Crystal, Symmetry, Method, Shear modulus [GPa], Young's modulus [GPa], Poisson ratio, Density [g/cm³], Hydrostatic bulk modulus [GPa], Universal anisotropy index, experiment
CuAlCOCl4, P-1, r2SCAN+rVV10, 4.7, 12.6, 0.33, 2.39, 11.3, 10, -
Sr2CuAg, P2_1/m, DFT (r2SCAN), 15.3, 39.3, 0.28, 4.81, 29.6, 0.37, -
CsBrF, I4/mmm, r2SCAN+rVV10, 8.7, 23.2, 0.33, 4.31, 22.5, 2.2, -
NbPd7Sb2, I4/mmm, DFT (r2SCAN), 42.2, 116, 0.37, 10.2, 151, 2.1, -
Sr6PtAu5, Cmmm, DFT (r2SCAN), 20.5, 53.6, 0.31, 8.74, 46.1, 0.01, -
BiSc2IrO8, Cmmm, DFT (r2SCAN), 83.0, 216, 0.30, 7.01, 176, 2.2, -
Cu5Zn2Si, I4/mmm, DFT (r2SCAN), 42.2, 116, 0.37, 8.22, 146, 10, -
MgAu5Zn4, P4/mmm, DFT (r2SCAN), 27.0, 75.6, 0.40, 13.2, 124, 5.2, -
BaAgSeF, P4/nmm, DFT (r2SCAN), 24.1, 62.8, 0.30, 6.33, 52.1, 0.63, -
ScIrSn, P-62m, DFT (r2SCAN), 48.3, 129, 0.34, 10.5, 120, 2.9, -
SrMoSiO5, C2/c, r2SCAN+U, 56.9, 149, 0.31, 4.72, 128, 2.3, -
BaVN2, Cmce, DFT (r2SCAN), 32.2, 86.7, 0.35, 5.43, 93.5, 1.2, -
Ba3Ga2Ge2, Immm, DFT (r2SCAN), 24.0, 59.0, 0.23, 5.29, 36.4, 0.51, -
Tc3P, I-42m, DFT (r2SCAN), 99.1, 265, 0.34, 9.95, 272, 0.23, -
Fe3PdAl4, P2/m, DFT (r2SCAN), 72.3, 183, 0.27, 6.09, 131, 2.0, -
ScI3, R-3, r2SCAN+rVV10, 9.7, 23.7, 0.23, 4.66, 14.0, 0.91, density 4.7 g/cm³